BeCuGaTe3 [Cc] was studied in MACE-MPA-0+D3(BJ) (machine-learned potential), where its lowest optical phonon at the zone centre (negative if imaginary) equals 50.05 cm⁻¹. ordered In0.375Ga0.625P0.75As0.25 [R3m] was studied in PET-OMAD-S (machine-learned potential), where its lowest optical phonon at the zone centre (negative if imaginary) equals 28.27 cm⁻¹. TiAgZn6 [P4/mmm] was studied in PET-MAD-S 1.6 (machine-learned potential), where its lowest optical phonon at the zone centre (negative if imaginary) equals 93.91 cm⁻¹. Within MACE-MPA-0 (machine-learned potential), TaRuFeIn [F-43m] is found to have a lowest optical phonon at the zone centre (negative if imaginary) of 153.2 cm⁻¹. Pt5Cu [P-62m] was studied in MEAM (force field), where its lowest optical phonon at the zone centre (negative if imaginary) equals 78.92 cm⁻¹. Within r2SCAN, CuAu-ordered Ga2PAs [P-4m2] is found to have a lowest optical phonon at the zone centre (negative if imaginary) of 100.9 cm⁻¹. TiNb2In [P4_2/mmc] was studied in HSE06, where its lowest optical phonon at the zone centre (negative if imaginary) equals 64.58 cm⁻¹. Within PET-OMat-S (machine-learned potential), YSc2Si4 [Immm] is found to have a lowest optical phonon at the zone centre (negative if imaginary) of 120.8 cm⁻¹. Ta4Pt5Pd [P4/mmm] was studied in PBEsol, where its lowest optical phonon at the zone centre (negative if imaginary) equals 40.67 cm⁻¹. Within PET-OMat-S (machine-learned potential), Na2SnS2Te [Imm2] is found to have a lowest optical phonon at the zone centre (negative if imaginary) of 58.60 cm⁻¹. Ca2IrO4 [I4/mmm] was studied in MACE-MPA-0 (machine-learned potential), where its lowest optical phonon at the zone centre (negative if imaginary) equals -58.93 cm⁻¹. SnSi4O9 [C2] was studied in PBEsol, where its lowest optical phonon at the zone centre (negative if imaginary) equals 72.57 cm⁻¹, its mean electronic relative permittivity equals 3.576 and its long-wavelength refractive index (mean over directions) equals 1.891. CoAgBi6 [R-3] was studied in r2SCAN, where its lowest optical phonon at the zone centre (negative if imaginary) equals 31.37 cm⁻¹. Within PET-OMat-S (machine-learned potential), V2Si2O7 [Fd-3m] is found to have a lowest optical phonon at the zone centre (negative if imaginary) of 108.0 cm⁻¹. NiPdHg2 [P4/mmm] was studied in PET-OMat-S (machine-learned potential), where its lowest optical phonon at the zone centre (negative if imaginary) equals 60.98 cm⁻¹. Within r2SCAN, ordered InSe0.5S0.5 [P2/m] (remark: doubtful: it relaxed to a cell whose proportions differ from the given one's by over 8%) is found to have a lowest optical phonon at the zone centre (negative if imaginary) of 38.46 cm⁻¹. Within HSE06, MnHfSb2 [P-3m1] is found to have a lowest optical phonon at the zone centre (negative if imaginary) of 114.4 cm⁻¹. Within MACE-MPA-0 (machine-learned potential), HfGe7N8O4 [Imm2] is found to have a lowest optical phonon at the zone centre (negative if imaginary) of 83.75 cm⁻¹. An ultrathin sheet of C3NH5Br was studied in HSEsol, where its lowest optical phonon at the zone centre (negative if imaginary) equals 15.38 cm⁻¹. Within BEEF-vdW, Ca2CdSeO6 [Fm-3m] is found to have a lowest optical phonon at the zone centre (negative if imaginary) of -234.0 cm⁻¹. Within LDA, Ca2MgAg4In3 [P-4m2] is found to have a lowest optical phonon at the zone centre (negative if imaginary) of 42.62 cm⁻¹. Within MACE-MPA-0 (machine-learned potential), ScZrCoZn [P4mm] is found to have a lowest optical phonon at the zone centre (negative if imaginary) of 92.76 cm⁻¹. Within PBEsol, Li2GeF6 [P321] is found to have a lowest optical phonon at the zone centre (negative if imaginary) of 74.62 cm⁻¹, a mean electronic relative permittivity of 2.125, a long-wavelength refractive index (mean over directions) of 1.458 and a birefringence (extraordinary less ordinary index) of -0.015. GaScO3 [R3m] was studied in MACE-MPA-0 (machine-learned potential), where its lowest optical phonon at the zone centre (negative if imaginary) equals 60.65 cm⁻¹. Within SevenNet-0 (machine-learned potential), Ti3WCu3 [R3m] (remark: doubtful: it relaxed to a cell whose proportions differ from the given one's by over 8%) is found to have a lowest optical phonon at the zone centre (negative if imaginary) of 31.75 cm⁻¹. C24H16 [P21] was studied in rVV10, where its lowest optical phonon at the zone centre (negative if imaginary) equals 23.26 cm⁻¹. MgPbSSe [R3m] (ε_[0001] = +1.2%, uniaxial) was studied in PBEsol, where its lowest optical phonon at the zone centre (negative if imaginary) equals 73.10 cm⁻¹. Within WC, InAl2 [P-3m1] is found to have a lowest optical phonon at the zone centre (negative if imaginary) of 40.63 cm⁻¹. Within PBEsol, Zr3CuP [Cmcm] is found to have a lowest optical phonon at the zone centre (negative if imaginary) of 69.63 cm⁻¹. Within LDA, NaH2I [P2_1/m] is found to have a lowest optical phonon at the zone centre (negative if imaginary) of -176.9 cm⁻¹. Within PBEsol, KLiTlSb [R3m] is found to have a lowest optical phonon at the zone centre (negative if imaginary) of 74.76 cm⁻¹. SrMg2Zn2 [I4/mmm] was studied in HSE06, where its lowest optical phonon at the zone centre (negative if imaginary) equals 96.49 cm⁻¹.